DFT results

Task: estimate the DFT (r2SCAN) result for A15 AuZr<sub>3</sub> (#223) ((110) biaxial strain, ε = -3%).
Answer: ρ<sub>calc</sub> 9.653 g/cc, mean distance to the closest neighbouring atom 2.791 Å, distance from gold to the closest atom in its first coordination shell 2.987 Å, maximum distance from Au to its first-shell neighbors 3.171 Å and (110) out-of-plane strain 2.865 %

Q: What does DFT (r2SCAN) give for CdPbHg4Zn2Te8 (Cm)?
A: The E<sub>form</sub> is -0.3 eV atom⁻¹.

Q: What does rSCAN give for Mo3PtB4 (Pmmm) (+1.5% uniaxial strain along [100])?
A: The electronic density of states near the Fermi level (within about 0.2 eV) is 0.455 states/eV per atom.

Q: What does DFT-PBEsol give for ordered Mg<sub>0.25</sub>Hg<sub>0.75</sub>Se<sub>0.75</sub>Te<sub>0.25</sub> (#38)?
A: The K<sub>0</sub> is 47 GPa.

Task: estimate the MACE-MPA-0 (machine-learned potential) result for AuCuRu<sub>4</sub>Sc<sub>6</sub> (#139).
Answer: volume per atom 17 Å^3/atom

Q: What does mTASK give for CNO<sub>2</sub>Ta<sub>4</sub> (#123)?
A: The electronic density of states near the Fermi level (within about 0.4 eV) is 0.365 states/eV per atom.

Task: estimate the DFT (LDA) result for NbS<sub>2</sub> (niobium disulfide) (#205).
Answer: electronic density of states near the Fermi level (within about 0.4 eV) 0.958 states/eV per atom and relative total energy (P63/mmc phase taken as zero) 410.4 meV/atom

Q: What does hybrid DFT (HSE06) give for In2AlPAs2 (P3m1) (at 3 GPa)?
A: The calculated band-gap energy is 1.4 eV.

Task: estimate the LAK result for Pb<sub>6</sub>S<sub>2</sub>SeTe<sub>3</sub> (#12).
Answer: volume per atom 33 Å^3/atom

Q: What does PET-MAD-S 1.6 (machine-learned potential) give for Ag<sub>3</sub>Au<sub>2</sub>Sc<sub>2</sub> (#12)?
A: The lowest q = 0 optical phonon frequency ν<sub>opt</sub> (minus sign if imaginary) is 66.58 cm⁻¹.

Task: estimate the DFT-PBEsol result for ordered W<sub>0.75</sub>Mo<sub>0.25</sub>O<sub>3</sub> (#25) (remark: without LO-TO splitting).
Answer: highest Γ-point phonon frequency 1027 cm⁻¹

Q: What does hybrid DFT (HSE06) give for O<sub>6</sub>PbSnTi<sub>2</sub> (#38) (-1% uniaxial strain parallel to [100])?
A: The volume per atom is 14 Å^3/atom.

Q: What does PBEsol+D3 give for ordered In<sub>0.25</sub>Al<sub>0.75</sub>As<sub>0.75</sub>Sb<sub>0.25</sub> (#38)?
A: The calculated band-gap energy is 0.6 eV.

Task: estimate the DFT-PBEsol result for MgPb<sub>3</sub>Se<sub>4</sub> (#166) (-1.5% uniaxial strain parallel to [1-100]).
Answer: energy difference ΔE with respect to the unstrained lattice 1.104 meV/atom and stress along the uniaxial loading direction (positive for tension) -0.869 GPa

Q: What does r²SCAN+D3(BJ) give for F<sub>5</sub>O<sub>2</sub>Pd (#1)?
A: The volume per atom is 12 Å^3/atom.

Task: estimate the DFT-PBEsol result for MgPtRuTa (#216).
Answer: volume per atom 15 Å^3/atom